Computed values

GGA-PBEsol predicts that InAl3As2Sb2 (R3m) (+1.5% biaxial strain in the (0001) plane) has a lowest q = 0 optical phonon frequency ν_opt (minus sign if imaginary) of 39.11 cm⁻¹.

HSE gives BaCaZn2Pb2 intermetallic (P-3m1) (remark: without LO-TO splitting) a top zone-centre optical mode of 177 cm⁻¹.

PBEsol+SOC predicts that InZn (Fd-3m) has a density of states within about 0.2 eV of the Fermi energy of 0.392 states/eV per atom.

GGA-PBEsol predicts that CrVO4-type indium(III) phosphate (remark: without LO-TO splitting) has a top zone-centre optical mode of 1127 cm⁻¹.

vdW-DF-C09 predicts that SnGeSTe (R3m) (+2.4% biaxial strain in the (0001) plane, other dimensions held) has a calculated band gap of 0.31 eV.

LDA gives RbIrSe2 (rubidium iridium selenide) (R-3m) a hole effective mass m_h* harmonically averaged over directions of 0.690 mₑ.

optB88-vdW gives Au4AgSn3 intermetallic (Pmm2) (remark: doubtful: it relaxed to a cell whose proportions differ from the given one's by over 8%) a formation energy of -0.01 eV atom⁻¹.

GGA-PBEsol gives GeN3Cl (P2_1/m) (on the lattice of PbN3Cl) a calculated band gap of 1.83 eV.

r²SCAN gives ZnSbAs (P3m1) (on the lattice of HgSbAs) a mean NN distance of 2.857 Å.

HSE predicts that AuCuZnAl intermetallic (F-43m) has a volume per atom of 14.6 Å³/atom.

GGA-PBEsol predicts that TaInS2 (tantalum indium sulfide) (P-6m2) (-1.2% uniaxial strain along [0001]) has a (ρλ)_ab of 21.06 10⁻¹⁶ Ω m², a c-axis resistivity–mean free path product of 37.56 10⁻¹⁶ Ω m², an energy relative to the unstrained structure of 1.387 meV atom⁻¹ and a stress along the uniaxial loading direction (positive for tension) of -1.792 GPa.

GGA-PBEsol predicts that B7AlN8 (P3m1) has a volume per atom of 6.4 Å³/atom.

PBEsol+DMFT gives NaRh3B (sodium rhodium boride) (P6/mmm) a largest persistent d-electron local moment in the paramagnet of 0.152 μ_B, a largest unscreened (instantaneous) d-shell local moment of 1.245 μ_B and a QP mass enhancement of 1.251.

LDA predicts that K3NaC4N4 (Fmm2) (remark: doubtful) has a CBM effective mass of 1.50 mₑ.

Stillinger-Weber (force field) gives Cd4Hg2S3Se3 (Cm) an incompressibility of 59 GPa.

HSE06+D3(BJ) gives Al2GaP3Ge3S3 (P31m) a formation energy of -0.50 eV atom⁻¹.

GGA-PBEsol predicts that HfZr2Ag (Cmmm) has a volume per atom of 20.6 Å³/atom.

GGA-PBEsol gives potassium dichloroiodate(I) (C2/c) a formation energy of -1.20 eV atom⁻¹.

HSE gives Cs2SeI4 (I4/mmm) (+1.2% biaxial strain in the (001) plane) a calculated direct band gap of 2.638 eV, an energy relative to the unstrained structure of 0.492 meV atom⁻¹ and a ⟨σ_∥⟩ (tension positive) of 0.124 GPa.

r²SCAN gives IrPd intermetallic (P4/mmm) a mass per unit volume of 17.14 g/cm3, a mean NN distance of 2.725 Å, an a of 2.725 Å, a lattice parameter c of 3.897 Å and a Pd-site bond length averaged over the 12 nearest neighbours of 2.735 Å.

r²SCAN gives PbMg4SeTe4 (I4/mmm) (at 6 GPa) a lowest q = 0 optical phonon frequency ν_opt (minus sign if imaginary) of 34.43 cm⁻¹.

rev-vdW-DF2 predicts that B2 MnPd (Pm-3m) (+2.4% biaxial strain in the (001) plane, other dimensions held) (remark: not the ground state) has a calculated band gap of 0.00 eV. In the lab, unstrained MnPd (P4/mmm) shows a band gap of 0 eV (metallic, no gap).

r²SCAN gives MgRh2ZnGa2 intermetallic (P-3m1) a mass per unit volume of 8.382 g/cm3, a mean NN distance of 2.583 Å, an a of 4.317 Å, a lattice parameter c of 5.338 Å and a Rh-site bond length averaged over the 14 nearest neighbours of 2.842 Å.

M06-SX predicts that BiSb3P4O4 (P1) has a calculated band gap of 1.63 eV.

SCAN+rVV10 predicts that In2Ga5P3As4 (R3m) has a formation energy of -0.34 eV atom⁻¹.

HSE predicts that Cs2MgSnCl6 (cesium magnesium tin chloride) (Fm-3m) has a calculated direct band gap of 4.271 eV.

r2SCAN+rVV10 predicts that SnMgSe2 (tin magnesium selenide) (P6_3mc) (+0.8% uniaxial strain along [1-100]) has a lowest q = 0 optical phonon frequency ν_opt (minus sign if imaginary) of 21.98 cm⁻¹.

HSE gives Mo2GeSi3 (P4mm) a lowest q = 0 optical phonon frequency ν_opt (minus sign if imaginary) of 170.1 cm⁻¹.

HSE12 predicts that Ag3Cd2BiO6 (silver cadmium bismuth oxide) (C2/m) (-1% biaxial strain in the (010) plane) has an energy relative to the unstrained structure of 2.216 meV atom⁻¹ and a ⟨σ_∥⟩ (tension positive) of -2.291 GPa.

r²SCAN predicts that FeB-type manganese monoboride (-1% biaxial strain in the (100) plane) (remark: without LO-TO splitting) has a top zone-centre optical mode of 800 cm⁻¹.

v2-sregTM predicts that KNaLi2Be4P4 (C2/m) has a calculated direct band gap of 1.594 eV.

PBEsol+SOC predicts that RbRhF6 (rubidium rhodium fluoride) (R-3m) has a net magnetic moment μ of 0.25 μ_B/atom.